Computed values

- aqueous reaction [Cd(C3H3O4)(H2O)5]+ + H2O ⇄ [Cd(C3H2O4)(H2O)6] + H+, ligand, in any protonation state: malonate: PBE0-D3(BJ)/SMD//B3LYP-D4 with 12 explicit outer waters (remark: the same calculation in ωB97M-V/SMD missed its lab check; the method's mean absolute error on like measurements is 2.2 log units) acid ionization constant (pK_a) at 25 °C 6.0
- acid ionization of [WOF(OH)2(H2O)2] to [WOF(OH)3]⁻ and H⁺ with loss of H2O in aqueous solution: PBE0-D3(BJ)/SMD//B3LYP-D4 with 12 explicit outer waters (remark: the same calculation in ωB97M-V/SMD missed its lab check; the method's mean absolute error on like measurements is 2.2 log units) acid ionization constant (pK_a) at 25 °C 3.8
- the aqueous equilibrium [Bi(C2H6O7P2)(H2O)6]⁺ ⇌ [Bi(C2H5O7P2)(H2O)4] + 2 H2O + H⁺, ligand, in any protonation state: 1-hydroxyethane-1,1-diphosphonate: LC-ωPBE-D3(BJ)/SMD//B3LYP-D4 with no outer waters and a literature proton hydration energy (remark: the same calculation in ωB97M-V/SMD missed its lab check; the method's mean absolute error on like measurements is 4.1 log units) acid ionization constant (pK_a) at 25 °C -0.2
- the aqueous equilibrium [Cr(NH2OH)(H2O)5]³⁺ ⇌ [Cr(NH2OH)(OH)(H2O)4]²⁺ + H⁺, ligand, in any protonation state: hydroxylamine: ωB97M-V/SMD//B3LYP-D4 with 12 explicit outer waters (remark: this method missed its lab check; the method's mean absolute error on like measurements is 1.6 log units) acid ionization constant (pK_a) at 25 °C 2.2, standard Gibbs free energy of reaction at 25 °C 12.8 kJ mol⁻¹
- the aqueous equilibrium [Mn(C3H3O4)(H2O)4]⁺ ⇌ [Mn(C3H2O4)(H2O)4] + H⁺, ligand, in any protonation state: malonate: PBE0-D3(BJ)/SMD//B3LYP-D4 with 12 explicit outer waters (remark: the same calculation in ωB97M-V/SMD missed its lab check; the method's mean absolute error on like measurements is 2.2 log units) acid ionization constant (pK_a) at 25 °C 1.2
- reaction [B(C2H3O2)(OH)2] + H2O ⇌ [B(C2H3O2)(OH)3]⁻ + H⁺ in aqueous solution, ligand, in any protonation state: acetate: r2SCAN-D4/SMD//B3LYP-D4 with 12 explicit outer waters (remark: the same calculation in ωB97M-V/SMD missed its lab check; the method's mean absolute error on like measurements is 2.6 log units) acid ionization constant (pK_a) at 25 °C -0.9
- formation of [Y(SO4)(H2O)7]⁺(aq) from [Y(HSO4)(H2O)8]²⁺(aq) with release of H⁺ and H2O into solution, ligand, in any protonation state: sulfate: PBE0-D3(BJ)/SMD//B3LYP-D4 with no outer waters and a literature proton hydration energy (remark: the same calculation in ωB97M-V/SMD missed its lab check; the method's mean absolute error on like measurements is 4.1 log units) acid ionization constant (pK_a) at 25 °C -5.9
- reaction [Te(HO2)(OH)3](aq) ⇌ [TeO(HO2)(OH)2]⁻(aq) + H⁺(aq), ligand, in any protonation state: peroxide: ωB97M-V/SMD//B3LYP-D4 with no outer waters and a literature proton hydration energy (remark: this method missed its lab check; the method's mean absolute error on like measurements is 4.1 log units) acid ionization constant (pK_a) at 25 °C 6.5, standard Gibbs free energy of reaction at 25 °C 37.3 kJ mol⁻¹
- the aqueous equilibrium [Ti(NH3)(H2O)5]³⁺ ⇌ [Ti(NH3)(OH)(H2O)4]²⁺ + H⁺: ωB97M-V/SMD//B3LYP-D4 with no outer waters and a literature proton hydration energy (remark: this method missed its lab check; the method's mean absolute error on like measurements is 4.1 log units) acid ionization constant (pK_a) at 25 °C -7.3, standard Gibbs free energy of reaction at 25 °C -41.8 kJ mol⁻¹
- deprotonation of aqueous [Bi(NH2OH)(H2O)7]³⁺ to give [Bi(NH2OH)(OH)(H2O)6]²⁺ and H⁺, ligand, in any protonation state: hydroxylamine: LC-ωPBE-D3(BJ)/SMD//B3LYP-D4 with no outer waters and a literature proton hydration energy (remark: the same calculation in ωB97M-V/SMD missed its lab check; the method's mean absolute error on like measurements is 4.1 log units) acid ionization constant (pK_a) at 25 °C 2.2
- aqueous-phase conversion of [Y(C2O4)(H2O)7]⁺ to [Y(C2O4)(OH)(H2O)5] with release of H2O and H⁺, ligand, in any protonation state: oxalate: ωB97M-V/SMD//B3LYP-D4 with no outer waters and a literature proton hydration energy (remark: this method missed its lab check; the method's mean absolute error on like measurements is 4.1 log units) acid ionization constant (pK_a) at 25 °C 6.0, standard Gibbs free energy of reaction at 25 °C 34.3 kJ mol⁻¹
- the aqueous equilibrium [Pt(NH2OH)(H2O)3]²⁺ ⇌ [Pt(NH2OH)(OH)(H2O)2]⁺ + H⁺, ligand, in any protonation state: hydroxylamine: ωB97M-V/SMD//B3LYP-D4 with 12 explicit outer waters (remark: this method missed its lab check; the method's mean absolute error on like measurements is 1.6 log units) acid ionization constant (pK_a) at 25 °C 0.5, standard Gibbs free energy of reaction at 25 °C 2.6 kJ mol⁻¹